{"compound": "gaseous CrCl3⁺", "system": "triplet, cation of: chromium trichloride", "method": "ωB97X-D3(BJ)", "shortest Cr-Cl distance (center to ligand) [Å]": 2.021, "longest Cr-Cl distance (center to ligand) [Å]": 2.035, "smallest Cl-Cr-Cl angle [degrees]": 114, "largest Cl-Cr-Cl angle [degrees]": 123}